Simulation summary

Formula, Case, Theory, Remark, Initial-state Ga 1s binding-energy shift (relative to its element's mean in the defect-free film) [eV], Initial-state Ga 1s binding-energy shift (relative to the same atom without the defect) [eV]
amorphous In-Ga-Zn oxide (In:Ga:Zn = 1:4:1), "Ga atom (bonded to 5 O; 3.74 Å from the defect) at an O vacancy (charge 0; the missing O was bonded to 1 In, 1 Ga and 1 Zn; nearest metals Ga at 1.5 Å, In at 1.6 Å, Zn at 2.2 Å, Ga at 3.3 Å and Ga at 3.6 Å)", r2SCAN meta-GGA, not checked against measurements; a learned potential made the glass; with the core hole its sign may differ, -0.10, 0.15
amorphous In-Ga oxide (In:Ga = 1:2), "Ga atom (bonded to 5 O and 1 H; to 5 O without the defect; 1.95 Å from the defect) at interstitial H (charge -1; as H on metal; nearest metals Ga at 1.6 Å, Ga at 2.0 Å, Ga at 2.9 Å, Ga at 3.0 Å and In at 3.1 Å)", r2SCAN meta-GGA, "not checked against measurements; a learned potential made the glass; usually not the lowest form at this charge; without the cell's charged background, about 0.2 eV higher per unit of positive charge; with the core hole its sign may differ", 0.15, -0.11
amorphous In-Ga-Zn oxide (In:Ga:Zn = 3:2:1), "Ga atom (neighbours O at 1.88, 1.89, 1.90, 2.04 and 2.09 Å; nearest metal In at 3.13 Å; 2.39 Å from the defect) at interstitial H (charge +1; as a hydroxyl; nearest metals Zn at 2.3 Å, Ga at 2.4 Å, In at 2.6 Å, Ga at 3.0 Å and In at 3.0 Å)", r2SCAN meta-GGA, "not checked against measurements; a learned potential made the glass; without the cell's charged background, about 0.2 eV higher per unit of positive charge; with the core hole its sign may differ", 0.21, 0.38
non-crystalline Ga-Zn oxide of metal composition Ga:Zn = 5:1, "Ga atom (bonded to 4 O; 3.96 Å from the defect) at an O vacancy with one H 2.2 Å away (charge -1; as H on metal; the missing O was bonded to 2 Ga and 1 Zn; the metals nearest to the vacant site are Ga at 1.4 Å, Ga at 1.6 Å, Zn at 2.4 Å, Ga at 2.7 Å and Zn at 3.1 Å)", r2SCAN meta-GGA, "not checked against measurements; a learned potential made the glass; metals trap two of the electrons; without the cell's charged background, about 0.2 eV higher per unit of positive charge; with the core hole its sign may differ", 0.44, 0.06